| formula | system | theory | remark | result |
|---|---|---|---|---|
| XeF2 adsorbed on chlorinated rutile TiO2(110), with 2.6 terminal Cl and 2.6 bridging Cl per nm² | coverage 0.87 per nm², intact | rev-vdW-DF2//r2SCAN+rVV10 | not checked against measurements; depends on the slab's thickness; at best metastable, as a reacted form is lower in r2SCAN+rVV10 | electronic adsorption energy ΔE$_{ads}$, exothermic negative -0.87 eV |
| pyrrole adsorbed on bare monoclinic WO3(001) | adsorbed as the whole molecule, 0.92 per square nanometre | RPBE-D3//r2SCAN+rVV10 | - | electronic adsorption energy ΔE$_{ads}$, exothermic negative -0.83 eV |
| adsorbed HCOOH on Mo(110) (cyclopentadienyl precoverage 2.3 nm⁻²) | cell cross-section 1.75 nm^2 | optB88-vdW//rev-vdW-DF2 | the same calculation in rev-vdW-DF2 missed its lab check on clean surfaces | adsorbate binding energy (negative = attractive) -1.65 eV |
| AlMe2Cl adsorbed on bare α-Al2O3(0001) | adsorbed as the whole molecule, 0.73 per square nanometre | HSE06-D3//r2SCAN+rVV10 | not checked against measurements; counts from the monomer, though the vapour can be largely dimers | electronic adsorption energy ΔE$_{ads}$, exothermic negative -4.56 eV |
| H2S adsorbed on Si(110), with one H on each top Si atom | coverage 0.80 per nm², intact | HSE06-D3//r2SCAN+rVV10 | not checked against measurements | electronic adsorption energy ΔE$_{ads}$, exothermic negative -0.19 eV |
| phenol adsorbed on bare NiAl(110) | coverage 1.08 per nm², intact | r2SCAN+rVV10 | this method missed its lab check | electronic adsorption energy ΔE$_{ads}$, exothermic negative -0.77 eV |
| RhCl(CO)$_2$ on Rh(111) with 11.9 preadsorbed H atoms per nm² | cell cross-section 1.01 nm^2 | optB88-vdW//rev-vdW-DF2 | the same calculation in rev-vdW-DF2 missed its lab check on clean surfaces | adsorbate binding energy (negative = attractive) -2.78 eV; coverage-induced change in adsorption energy from the clean surface (positive if weaker) 0.76 eV |
| BuNH2 adsorbed on amorphous Si3N4 with 4.3 NH2 and 4.3 NH per nm² | coverage 0.86 per nm², intact | r2SCAN+rVV10 | not checked against measurements; one small patch, and a learned potential made the glass; the surface is metastable, as it has a lower form; a bond of the surface opens | electronic adsorption energy ΔE$_{ads}$, exothermic negative -1.02 eV |
| c-[CH$_2$CH$_2$CH$_2$CH$_2$CHCH] adsorbed on RuAl(100) with Al termination | - | optB88-vdW//rev-vdW-DF2 | the same calculation in rev-vdW-DF2 missed its lab check | adsorbate binding energy (negative = attractive) -0.95 eV; energy of formation from CH$_4$(g) and H$_2$(g) 4.26 eV |
| HexSH adsorbed on amorphous SiO2 with 2.1 OSiMe3 and 2.1 OH per nm² | adsorbed as the whole molecule, 0.69 per square nanometre | HSE06-D3//r2SCAN+rVV10 | not checked against measurements; one small patch, and a learned potential made the glass; the surface is metastable, as it has a lower form | electronic adsorption energy ΔE$_{ads}$, exothermic negative -0.73 eV |
| SiH$_4$ on Ir(111) with 7.8 preadsorbed F atoms per nm² | cell cross-section 1.03 nm^2 | rev-vdW-DF2 | this method missed its lab check on clean surfaces; an adsorbed state may be short-lived; only a state on top of the layer, and a chemisorbed one may have been missed; it may split as it lands | adsorbate binding energy (negative = attractive) -0.15 eV |
| HfCp(NMe2)3 adsorbed on fluorinated β-Ga2O3(010), with 2.9 terminal F and 8.7 bridging F per nm² | adsorbed as the whole molecule, 0.73 per square nanometre | ωB97M-V//r2SCAN+rVV10 | not checked against measurements; the surface is metastable, as it has a lower form | electronic adsorption energy ΔE$_{ads}$, exothermic negative -3.51 eV |